First-principles data

bare GaSb(110) surface, etch step *Ga + *SbH2 + HF(g) → *Ga-F + SbH3(g) (HF turning SbH2 into SbH3; once the site has reacted with 2 HF), in-plane supercell area: 1.58 nm2 by r2SCAN+rVV10 (remark: not checked against measurements; other bonds change too; the reference surface relaxed to a lower form) → reaction energy from the separated reactants to the separated products, at the best site found -0.03 eV
α-Ga2O3:Sn (R-3c) with 1.56% of Ga replaced by Sn (6.5 × 10^20 cm^-3), neutral dopants in a periodic supercell, undoped r2SCAN lattice parameters by DFT (r2SCAN) (remark: not checked against measurements) → average relative lattice constant change expected on relaxing the supercell 0.274 %, eigenstrain along the c axis 0.250 %, in-plane lattice strain (⊥ c) on relaxing the cell 0.286 %, Δa/a per unit doping concentration 4.22 Å3, calculated lattice-strain contribution to the doping-induced band gap change -0.092 eV
hydroxylated α-Al2O3(0001), with 15.3 bridging OH per nm², band of the Al-O stretch of OH bonded to two Al (mixed with the symmetric Mo-F stretch of F bonded to Mo; 3 modes per cell) at the reacting site after the step O-H* + MoF6 → O-MoF5* + HF, 1.4 nm² cell by DFT (PBEsol) (remark: such values missed their lab check in r2SCAN+rVV10; the product may have lower forms; less sure, as it couples to atoms that were held) → intensity-weighted centroid of the harmonic frequencies 681 cm⁻¹
glassy La2O3, reaction La-O + H2 → La-H + H-O of one molecule with one La-O bond, product, typical 2.31 Å bond, attacked La [5 O], leaving O [4 La, 98°, 103° and 124° to the bond] by r2SCAN+rVV10 (remark: a learned potential made the glass; other bonds change too; the attacked bond doesn't fully break) → r(La_attacked–O_leaving) 2.60 Å, separation between the La under attack and the incoming molecule's attacking H 2.31 Å, distance d(H–H) between the molecule's attacking atom and the atom being transferred 2.82 Å, distance between the leaving O and the transferred H 0.99 Å
Ge(111) covered by 1 ML F (one per top Ge atom), etch step Cl2(g) → Cl (on a further Ge) + Cl (on a further Ge), with the surface's Ge-Ge and Ge-Ge parted, and Ge-F formed (the first reaction of Cl2 near the Ge-Ge back bond of (*Ge)GeF3; once the site has reacted with 2 F2), in-plane supercell area: 1.25 nm2 by rev-vdW-DF2//r2SCAN+rVV10 (remark: not checked against measurements; an adsorbed atom starts beneath the surface) → ΔE_ads before reaction (negative if bound) -0.18 eV
amorphous mixed oxide of indium, gallium and zinc in the atomic proportions 10:1:1, Ga atom (bonded to 4 O; 2.87 Å from the defect) at interstitial H (charge -1; as H on metal; nearest metals In at 1.9 Å, In at 2.2 Å, Ga at 2.9 Å, Zn at 2.9 Å and In at 3.1 Å) by HSE06 on r2SCAN geometries (remark: such values missed their lab check; a learned potential made the glass; usually not the lowest form at this charge) → ⁷¹Ga C_Q -18.0 MHz
β-Si3N4(0001) surface terminated with 6.0 NH2 and 6.0 NH per nm², band of the antisymmetric N-H stretch of NH2 bonded to Si (one mode per cell) at the reacting site before the step N-H* + N-Hf(NH2)3* → (N)2Hf(NH2)2* + NH3 (earlier: HfCl4 binds at N-H and loses Cl as HCl, then NH3 replaces the grafted group's Cl with NH2, releasing HCl (three times)), slab model with a cell area of 1.5 nm² by rev-vdW-DF2 (remark: such values missed their lab check in r2SCAN+rVV10) → ν̃_harm 3467 cm⁻¹
amorphous Ga-Zn oxide (Ga:Zn = 1:2), O atom (bonded to 4 Zn; 2.93 Å from the defect) at an O vacancy (charge +2; the missing O was bonded to 1 Ga and 3 Zn; nearest metals Zn at 2.3 Å, Zn at 2.4 Å, Zn at 2.7 Å, Ga at 3.0 Å and Ga at 3.5 Å) by DFT (r2SCAN) (remark: not checked against measurements; a learned potential made the glass; without the cell's charged background, about 0.2 eV higher per unit of positive charge; with the core hole its sign may differ) → O 1s XPS binding energy shift (initial-state approximation) referenced to the mean of all O sites in the defect-free film 0.17 eV, O 1s BE shift (initial state only, same atom, defective minus pristine) 0.40 eV
amorphous Ga-Zn oxide (Ga:Zn = 1:5), Zn atom (neighbours O at 1.91, 1.93, 2.01 and 2.01 Å; nearest metal Zn at 2.77 Å; 2.27 Å from the defect) at interstitial H (charge +1; as a hydroxyl; nearest metals Zn at 2.3 Å, Zn at 2.5 Å, Zn at 2.5 Å, Zn at 2.6 Å and Zn at 2.7 Å) by r2SCAN ΔSCF (remark: not checked against measurements; a learned potential made the glass; without the cell's charged background, about 0.2 eV higher per unit of positive charge) → core-electron binding energy shift ΔCEBE of Zn 2p from the Zn mean in the defect-free film -0.14 eV
Al(EtCp)Cl adsorbed on Al-terminated NiAl(100) by RPBE//rev-vdW-DF2 (remark: the same calculation in rev-vdW-DF2 missed its lab check; an adsorbate's ring lies on the surface, and has nearly left its metal; some starts fell apart, so it may be short-lived) → ΔE_form (ref. Al(s), CH4(g), HCl(g), H2(g)) 6.07 eV
sphalerite (zinc sulfide), Cl_i diffusion, path: the lowest for long-range travel, charge -1 by DFT (PBEsol) (remark: not checked against measurements) → migration barrier Em 0.30 eV, migration volume (positive if pressure raises the barrier) -6.1 Å3, dE_m/dε for in-plane biaxial strain, (001) plane (ε > 0 in tension, min. over orientations) 21 meV/%, strain derivative of the migration barrier for biaxial strain in the (001) plane (tensile positive), maximum over orientations 30 meV/%, lowest (signed) strain coefficient of the migration energy among orientations, under uniaxial tension along [110] -59 meV/%, highest change in migration barrier per unit tensile strain over all orientations, uniaxial stress along [110] 90 meV/%
surface reaction MoI4(ads) → MoI3(ads) + I(ads) on the Mo/N-terminated (001) plane of β-Mo2N by harmonic transition-state theory on RPBE//rev-vdW-DF2 (remark: the program warned about an electronic state; it probably has a faster way to split; no saddle, as the path falls straight to the products; a reactant or product has no intact minimum; further bonds break past the saddle) → log10 of the reverse reaction rate per site in s⁻¹ at unit coverages and 300 °C 11.5
Pd segregated to the coincidence interface between Cu(001) and TiN(001), solute at an Cu site, 0.9 Å from the interface plane, 0.83 nm² of interface per solute atom, matching 13:9 surface unit cells, rotated 33.7°, TiN at 1.5% and 1.5% strain by DFT (r2SCAN) (remark: not checked against measurements; an idealized interface, with no sites tried inside the TiN) → segregation energy relative to a substitutional site in bulk Cu (negative = favorable segregation) -0.21 eV
monoclinic HfO2 (P21/c), In on Hf's site next to In on Hf's site, charge -1, spin 1/2, about C1 symmetry, nucleus: In with 7 O at 2.11 to 2.31 Å, part of the defect, 2.19 Å from the atom with the most spin, mean of 2 alike by hybrid DFT (HSE06) (remark: this charge is never the stable one; the isotropic part lacks core polarization) → smallest-magnitude principal component of the indium-115 hyperfine interaction -68.2 MHz, ¹¹⁵In A-tensor principal component (middle in magnitude) -69.0 MHz, A(¹¹⁵In) principal value (largest in magnitude) -72.6 MHz
amorphous InGaZnO4 generated with a cooling rate of 3 K/ps, O atom (bonded to 1 In, 1 Ga and 1 Zn; to 1 In, 1 Ga and 2 Zn without the defect; 2.85 Å from the defect) at an O vacancy with one H 3.7 Å away (charge -1; as H on metal; the missing O was bonded to 1 In, 1 Ga and 2 Zn; the metals nearest to the vacant site are Ga at 1.2 Å, Ga at 1.7 Å, Ga at 2.8 Å, Zn at 3.0 Å and In at 3.3 Å) by DFT (r2SCAN) (remark: such values missed their lab check; a learned potential made the glass; it may ionize in a larger cell; metals trap two of the electrons, and in HSE06 such forms are almost never as stable as charge +1) → C_Q(¹⁷O) 3.88 MHz, quadrupolar asymmetry parameter ηQ 0.66
IrF3 on Ir(100) by r2SCAN+rVV10//rev-vdW-DF2 (remark: the same calculation in rev-vdW-DF2 missed its lab check) → E_ads (negative if bound) -4.79 eV, formation energy relative to Ir(s), HF(g) and H2(g) 0.69 eV